Computed values

- intermediate 1 in the scission of the In-N bond of InN (cluster model In(OH)₂(H₂O)-NHIn(OH)₂(H₂O)) by the HF₂⁻ anion in an aqueous medium, 3 further explicit waters, etchant at 1 mol/L, a path on which the metal first binds the new group; at this point: with the bond whole and a new group other than water on the metal: ωB97M-V/SMD//B3LYP-D4 Wiberg index of the scissile In–N bond to the leaving group 0.42, IAO partial charge of the central In 1.56 e, q_IAO(leaving N) -1.01 e, Wiberg bond index of the newly formed In–F bond 0.38